Computed values

Sc-Zn-Ga compound Sc3ZnGa (Cmcm, No. 63) | DFT-r2SCAN | scandium 3d density of states at the Fermi energy per eV per scandium atom: 0.80 | zinc 3d density of states at the Fermi energy per eV per zinc atom: 0.013 | gallium 4s density of states at the Fermi energy per eV per gallium atom: 0.008 | gallium 4p density of states at the Fermi energy per eV per gallium atom: 0.10